- substitutional Al on an In site near the amorphous HfO2/amorphous In3GaZn2O8 interface, 1.5 Å into the amorphous In3GaZn2O8 from interface 1: HSE06 (remark: one site in one model; the glass itself may hold the carrier; includes a wider rearrangement of the stack; this method missed its lab check) transition level above valence band of amorphous In3GaZn2O8 (+2/0) 0.90 eV
- near-interface oxygen vacancy in a-Al2O3/a-In3GaZn2O8, 1.3 Å into the amorphous Al2O3 from interface 1: HISS (remark: one site in one model; one charge is only metastable; a nearby site is lower; a lower state of another sort isn't counted; a lower structure may be missing; the same calculation in HSE06 missed its lab check) transition level above valence band of amorphous In3GaZn2O8 (+2/+1) 4.09 eV, transition level above valence band of amorphous In3GaZn2O8 (+2/0) 3.73 eV